Computed values

Task: estimate the r²SCAN result for WMgSrBaO6 (F-43m, no. 216).
Answer: theoretical bandgap 3.3 eV